formula; space group; system; theory; remark; calculated band gap E_g [eV]
(001)-oriented La4Ag2O surface; I4/mmm, #139; 15.1 Å thick layer; r²SCAN+D4; -; 0.00
BeNaAgSnSe4; I-4, #82; -; DFT-PBEsol; doubtful: the gap is so narrow that the bands may be crossed or inverted; 0.14
HfAu4Ga; -; thin film exposing the (100) face, thickness ≈ 7 Å, indexed as {110} in the underlying tetragonal cell; hybrid DFT (HSE06); -; 0.00
RbC; Pnma; (010) surface, 4.7 Å film; HISS+SOC; -; 3.58
ZrAuGe2; P4/nmm, #129; -; hybrid DFT (HSE06); -; 0.00
(110)-oriented Fr2TlAlF6 surface; Fm-3m, #225; 6.4 Å thick layer; HISS; -; 6.50
Ca2Rh; Fm-3m; -; hybrid DFT (HSE06); -; 0.00
(100)-oriented RuIr2Co surface; I4/mmm, #139; 3.7 Å thick layer; hybrid DFT (HSE06); -; 0.00
Mg2Zr2Zn; I4/mmm, #139; -; hybrid DFT (HSE06); -; 0.00
(100)-oriented WTi3C4 surface; I4/mmm, #139; 10.7 Å thick layer; HSE12s; -; 0.00
(100)-oriented Zr3TaN2 surface; Cmcm, #63; 11.4 Å thick layer; HISS; -; 0.00
AuCuGa2O4; P-6m2, #187; -; HISS+SOC; -; 2.05